First-principles data

At the r2SCAN+rVV10 level, MgGeBr4 (P2/m) shows a density of 4.13 g/cm3, a decomposition energy (negative if stable) of 14 meV atom⁻¹ and a cohesive energy per atom of 3.09 eV/atom.